DFT (r2SCAN) predicts that Re2 Si16 Ta9 (space group P1, no. 1) (close dopant pair) has a shortest Re···Re pair distance d_min of 2.436 angstrom.
DFT (r2SCAN) predicts that Co7 Fe8 Re1 (space group Fd-3m, no. 227) (far configuration) has a shortest Re···Re pair distance d_min of 4.959 angstrom.
DFT (r2SCAN) gives C12 Mg7 Re1 (space group P1, no. 1) (pair arrangement: intermediate) a shortest Re···Re pair distance d_min of 2.574 angstrom.
r2SCAN+rVV10 gives In6ReSe7 (space group P1) (far pair) a shortest Re···Re pair distance d_min of 5.294 angstrom.